Calculations on Y5Bi4Sb [Immm] with SCAN (remark: doubtful: it includes the strain energy of another functional's geometry) yield a ΔH_f of -1.13 eV per atom.
With optB88-vdW, we obtain for a (110)-oriented surface of AlAu3Mn2 [#99] (film thickness 9.5 Å) a work function φ of 4.70 eV.
Calculations on sodium substituting for strontium (NaSr) in Ca2SrZn2 [#12] (1-in-5 replacement) with r²SCAN+SOC yield a density of states N(E) averaged over approximately E_F ± 0.4 eV of 0.791 states/eV per atom.
With r2SCAN, we obtain for silicon substituting for germanium (SiGe) (8-fold site) in Ge3Sr5 [#140] (1-in-12 replacement) a unit-cell parameter a of 8.151 Å, a c lattice constant of 15.81 Å, a ⟨d⟩ from the doped site to its 8 NNs of 3.462 Å and a volume change per atom of -0.116 %.
Calculations on a (100)-oriented surface of MgRh2Zn2 [#127] (film thickness 10.3 Å) with LDA yield a work function φ of 4.66 eV.
With PET-OMat-S (machine-learned potential), we obtain for AsHSr [#11] (remark: without LO-TO splitting) a highest-frequency Γ mode without LO–TO splitting of 1884 cm^-1.
With mBEEF, we obtain for indium substituting for zirconium (InZr) in K2Se4SnZr [#10] (1-in-4 replacement) (remark: doubtful) a substitutional energy of 2.93 eV.
With r²SCAN+SOC, we obtain for a neutral Si vacancy (site 5 of 6) in GeSi6C6Sn [Cm] (28-atom cell) a density of states N(E) averaged over approximately E_F ± 0.4 eV of 0.031 states/eV per atom.
With PET-MAD-S 1.6 (machine-learned potential), we obtain for ordered Cs1.5K1.5H2F [#5] a maximum zone-centre vibrational frequency of the computational cell of 750.8 cm^-1.
With HSE06, we obtain for neutral interstitial oxygen (O_{i}) in GaMnSi [#139] (30-atom simulation cell) a density of states N(E) averaged over approximately E_F ± 0.4 eV of 0.224 states/eV per atom.
Calculations on a neutral H interstitial in Ta4Ru5Zn [P4/mmm] (40-atom cell, from the pure elements) with optB88-vdW (remark: doubtful: it includes the strain energy of another functional's geometry) yield a ΔE_f of 0.54 eV.
Calculations on silicon substituting for phosphorus (SiP) in low-temperature monoclinic BiO4P (Si doping level: 25%) with r²SCAN+D4 yield a total magnetic moment per cell of 0.957 μ_B and a maximum site-projected spin moment of 0.188 μ_B.
Calculations on AsNi5Te2 [#139] with rVV10 (remark: without LO-TO splitting) yield a highest-frequency Γ mode without LO–TO splitting of 262 cm^-1.
Calculations on B2Fe3U [#191] with PBEsol yield a density of states N(E) averaged over approximately E_F ± 0.4 eV of 0.860 states/eV per atom.
Calculations on Li8SrCaBi4 [P2/m] with PBEsol yield an optical absorption threshold at 10 per micron of 1.668 eV, a reflectance at 589 nm of 49.47 %, a n at 589 nm of 4.626, an optical extinction coefficient at a wavelength of 589 nm of 2.228, a n at 193 nm of 0.756 and an optical extinction coefficient at a wavelength of 193 nm of 1.705.
With PBEsol, we obtain for lead substituting for scandium (PbSc) in Cl6K3Sc [#148] (1-in-4 replacement) a substitutional energy of 5.74 eV.